According to r²SCAN+rVV10 with HSE06 band edges, the rhombohedral Sr3P2O8 (01-12)/orthorhombic La3TaO7 (001) interface has a valence band offset Ev(Sr3P2O8) − Ev(La3TaO7) of -1.11 eV and a conduction band offset Ec(Sr3P2O8) − Ec(La3TaO7) of 1.50 eV.
According to r²SCAN+rVV10 with HSE06 band edges, the tetragonal Ba4As2O (101)/rhombohedral Sr3P2O8 (0001) interface has a valence band offset Ev(Ba4As2O) − Ev(Sr3P2O8) of 3.64 eV and a conduction band offset Ec(Ba4As2O) − Ec(Sr3P2O8) of -2.76 eV.